At the r2SCAN+rVV10 shifted to the HSE06 gap level, CuInBr4 (P-42c) shows a long-wavelength refractive index of 1.98, an ion-clamped dielectric constant of 3.93, a real part of the complex refractive index at 589 nm of 2.08, a static electronic birefringence of 0.033, a Δn at 589 nm of 0.056 and a direct absorption onset at α = 1 μm⁻¹ of 2.62 eV. According to r2SCAN shifted to the HSE06 gap, Y5Pa2O12 (C2/m) has a long-wavelength refractive index of 2.09, an ion-clamped dielectric constant of 4.38, a real part of the complex refractive index at 589 nm of 1.73, a static electronic birefringence of 0.315, a Δn at 589 nm of 0.664 and a direct absorption onset at α = 1 μm⁻¹ of 1.67 eV. According to r2SCAN shifted to the HSE06 gap, Ca2ZnP2 (P63/mmc) has a long-wavelength refractive index of 3.02, an ion-clamped dielectric constant of 9.10, a real part of the complex refractive index at 589 nm of 3.77, a static electronic birefringence of 0.048, a Δn at 589 nm of 1.379 and a direct absorption onset at α = 1 μm⁻¹ of 1.65 eV. In experiments on BeO (P63mc), the electronic permittivity is 2.93 (infrared Lorentz oscillator parameter). In experiments on BeO (bromellite (wurtzite type), P63mc), the refractive index is 1.719 (at 589 nm). According to r2SCAN shifted to the HSE06 gap, zinc-blende BeO has a long-wavelength refractive index of 1.68, an ion-clamped dielectric constant of 2.82, a real part of the complex refractive index at 589 nm of 1.69, a Vd of 110, a direct absorption onset at α = 1 μm⁻¹ of 9.52 eV and a calculated absorption onset relative to the band gap of 0.84 eV. According to r2SCAN shifted to the HSE06 gap, LaY3(BO3)4 (R32) has a long-wavelength refractive index of 1.72, an ion-clamped dielectric constant of 2.95, a real part of the complex refractive index at 589 nm of 1.73, a static electronic birefringence of 0.052, a Δn at 589 nm of 0.054 and a Vd of 64. According to r2SCAN+rVV10 shifted to the HSE06 gap, KInNbCl6 (P-31c) has a long-wavelength refractive index of 2.20, an ion-clamped dielectric constant of 4.82, a real part of the complex refractive index at 589 nm of 1.88, a static electronic birefringence of 0.524, a Δn at 589 nm of 0.306 and a direct absorption onset at α = 1 μm⁻¹ of 1.30 eV. According to r2SCAN+rVV10 shifted to the HSE06 gap, Ba2SiTe2Se2 (P21/m) has a long-wavelength refractive index of 2.46, an ion-clamped dielectric constant of 6.05, a real part of the complex refractive index at 589 nm of 2.65, a static electronic birefringence of 0.135, a Δn at 589 nm of 0.192 and a direct absorption onset at α = 1 μm⁻¹ of 2.79 eV. According to r2SCAN+rVV10 shifted to the HSE06 gap, Fr2NaNdBr6 (Fm-3m) (remark: 4f levels left out) has a long-wavelength refractive index of 1.78, an ion-clamped dielectric constant of 3.16, a real part of the complex refractive index at 589 nm of 1.81, a Vd of 31, a direct absorption onset at α = 1 μm⁻¹ of 5.45 eV and a calculated absorption onset relative to the band gap of 0.14 eV. According to r2SCAN+rVV10 shifted to the HSE06 gap, CsTl2SF (P21/m) has a long-wavelength refractive index of 2.45, an ion-clamped dielectric constant of 6.00, a real part of the complex refractive index at 589 nm of 2.87, a static electronic birefringence of 0.384, a Δn at 589 nm of 0.815 and a direct absorption onset at α = 1 μm⁻¹ of 1.97 eV. According to r2SCAN+rVV10 shifted to the HSE06 gap, KLiPuBr5 (C2/c) has a long-wavelength refractive index of 1.70, an ion-clamped dielectric constant of 2.88, a real part of the complex refractive index at 589 nm of 1.72, a static electronic birefringence of 0.015, a Δn at 589 nm of 0.013 and a Vd of 36. At the r2SCAN+rVV10 shifted to the HSE06 gap level, double perovskite Cs2NaYbCl6 shows a long-wavelength refractive index of 1.62, an ion-clamped dielectric constant of 2.64, a real part of the complex refractive index at 589 nm of 1.64, a Vd of 42, a direct absorption onset at α = 1 μm⁻¹ of 3.73 eV and a calculated absorption onset relative to the band gap of 0.03 eV. At the r2SCAN shifted to the HSE06 gap level, Ac2HgOsO8 (C2/m) shows a long-wavelength refractive index of 2.51, an ion-clamped dielectric constant of 6.28, a real part of the complex refractive index at 589 nm of 3.01, a static electronic birefringence of 0.251, a Δn at 589 nm of 0.433 and a direct absorption onset at α = 1 μm⁻¹ of 2.23 eV. According to r2SCAN+rVV10 shifted to the HSE06 gap, KIn(C2O4)2·4H2O (I41/a) has a long-wavelength refractive index of 1.57, an ion-clamped dielectric constant of 2.46, a real part of the complex refractive index at 589 nm of 1.59, a static electronic birefringence of 0.004, a Δn at 589 nm of 0.007 and a Vd of 55. According to r2SCAN+U shifted to the HSE06 gap, SrMnF4 (Cmcm) has a long-wavelength refractive index of 1.46, an ion-clamped dielectric constant of 2.14, a real part of the complex refractive index at 589 nm of 1.47, a static electronic birefringence of 0.007, a Δn at 589 nm of 0.008 and a Vd of 74. At the r2SCAN+rVV10 shifted to the HSE06 gap level, BaGeS2 (Pmc21) shows a long-wavelength refractive index of 2.70, an ion-clamped dielectric constant of 7.27, a real part of the complex refractive index at 589 nm of 3.34, a static electronic birefringence of 0.410, a Δn at 589 nm of 1.294 and a direct absorption onset at α = 1 μm⁻¹ of 1.66 eV. According to r2SCAN+rVV10 shifted to the HSE06 gap, Na5AgBr6 (C2/m) has a long-wavelength refractive index of 1.76, an ion-clamped dielectric constant of 3.09, a real part of the complex refractive index at 589 nm of 1.79, a static electronic birefringence of 0.001, a Δn at 589 nm of 0.001 and a Vd of 34. At the r2SCAN+rVV10 shifted to the HSE06 gap level, Pb2SICl (P3m1) shows a long-wavelength refractive index of 2.53, an ion-clamped dielectric constant of 6.42, a real part of the complex refractive index at 589 nm of 2.75, a static electronic birefringence of 0.022, a Δn at 589 nm of 0.033 and a direct absorption onset at α = 1 μm⁻¹ of 2.89 eV. According to r2SCAN+rVV10 shifted to the HSE06 gap, FrSnP (P63mc) has a long-wavelength refractive index of 3.10, an ion-clamped dielectric constant of 9.62, a real part of the complex refractive index at 589 nm of 3.67, a static electronic birefringence of 0.099, a Δn at 589 nm of 0.728 and a direct absorption onset at α = 1 μm⁻¹ of 0.80 eV. According to r2SCAN+rVV10 shifted to the HSE06 gap, Rb2ZnU3S8 (R3m) has a long-wavelength refractive index of 2.26, an ion-clamped dielectric constant of 5.13, a real part of the complex refractive index at 589 nm of 2.75, a static electronic birefringence of 0.512, a Δn at 589 nm of 1.109 and a direct absorption onset at α = 1 μm⁻¹ of 2.34 eV. According to r2SCAN+rVV10 shifted to the HSE06 gap, C9H8N4 (P42/n) has a long-wavelength refractive index of 1.63, an ion-clamped dielectric constant of 2.65, a real part of the complex refractive index at 589 nm of 1.65, a static electronic birefringence of 0.027, a Δn at 589 nm of 0.028 and a Vd of 49. At the r2SCAN shifted to the HSE06 gap level, Sr4Th3ZrN8 (R-3m) shows a long-wavelength refractive index of 2.64, an ion-clamped dielectric constant of 6.99, a real part of the complex refractive index at 589 nm of 2.93, a static electronic birefringence of 0.190, a Δn at 589 nm of 0.022 and a direct absorption onset at α = 1 μm⁻¹ of 1.51 eV. According to r2SCAN+rVV10 shifted to the HSE06 gap, C26H22MnN12 (P-1) has a long-wavelength refractive index of 1.78, an ion-clamped dielectric constant of 3.16, a real part of the complex refractive index at 589 nm of 1.82, a static electronic birefringence of 0.273, a Δn at 589 nm of 0.299 and a Vd of 24. According to r2SCAN shifted to the HSE06 gap, Ag3B6O10I (Pnma) has a long-wavelength refractive index of 1.78, an ion-clamped dielectric constant of 3.16, a real part of the complex refractive index at 589 nm of 1.81, a static electronic birefringence of 0.035, a Δn at 589 nm of 0.042 and a Vd of 36. At the r2SCAN shifted to the HSE06 gap level, YAuOS (P2221) shows a long-wavelength refractive index of 2.32, an ion-clamped dielectric constant of 5.37, a real part of the complex refractive index at 589 nm of 2.44, a static electronic birefringence of 0.051, a Δn at 589 nm of 0.027 and a Vd of 14. At the r2SCAN+rVV10 shifted to the HSE06 gap level, GaSi2HS (R3m) shows a long-wavelength refractive index of 2.59, an ion-clamped dielectric constant of 6.70, a real part of the complex refractive index at 589 nm of 2.78, a static electronic birefringence of 0.251, a Δn at 589 nm of 0.296 and a direct absorption onset at α = 1 μm⁻¹ of 2.60 eV. According to r2SCAN+rVV10 shifted to the HSE06 gap, AuIn5Se8 (C2) has a long-wavelength refractive index of 2.84, an ion-clamped dielectric constant of 8.06, a real part of the complex refractive index at 589 nm of 3.15, a static electronic birefringence of 0.083, a Δn at 589 nm of 0.083 and a direct absorption onset at α = 1 μm⁻¹ of 0.86 eV. At the r2SCAN+rVV10 shifted to the HSE06 gap level, Sr2HgI4 (R-3m) shows a long-wavelength refractive index of 1.93, an ion-clamped dielectric constant of 3.73, a real part of the complex refractive index at 589 nm of 2.00, a static electronic birefringence of 0.009, a Δn at 589 nm of 0.013 and a Vd of 20. According to r2SCAN shifted to the HSE06 gap, KRhF6 (R-3) has a long-wavelength refractive index of 1.81, an ion-clamped dielectric constant of 3.27, a real part of the complex refractive index at 589 nm of 2.87, a static electronic birefringence of 0.110, a Δn at 589 nm of 2.333 and a direct absorption onset at α = 1 μm⁻¹ of 2.09 eV. According to r2SCAN+rVV10 shifted to the HSE06 gap, Cs8H3Br4Cl (R-3m) has a long-wavelength refractive index of 1.64, an ion-clamped dielectric constant of 2.68, a real part of the complex refractive index at 589 nm of 1.67, a static electronic birefringence of 0.006, a Δn at 589 nm of 0.008 and a Vd of 28. Measurements on Pr(NO3)3·6H2O (P-1) find a refractive index of 1.476 (at 589 nm, least principal value). According to r2SCAN+rVV10 shifted to the HSE06 gap, Pr(NO3)3·6H2O (P-1) has a long-wavelength refractive index of 1.57, an ion-clamped dielectric constant of 2.47, a real part of the complex refractive index at 589 nm of 1.59, a static electronic birefringence of 0.118, a Δn at 589 nm of 0.125 and a Vd of 48. According to r2SCAN+rVV10 shifted to the HSE06 gap, C16H8F6O2 (P21/c) has a long-wavelength refractive index of 1.83, an ion-clamped dielectric constant of 3.35, a real part of the complex refractive index at 589 nm of 1.93, a static electronic birefringence of 0.264, a Δn at 589 nm of 0.333 and a Vd of 9.0. At the r2SCAN+U+rVV10 shifted to the HSE06 gap level, MnGe3I8 (R-3m) shows a long-wavelength refractive index of 2.62, an ion-clamped dielectric constant of 6.87, a real part of the complex refractive index at 589 nm of 2.87, a static electronic birefringence of 0.125, a Δn at 589 nm of 0.189 and a Vd of 7.9.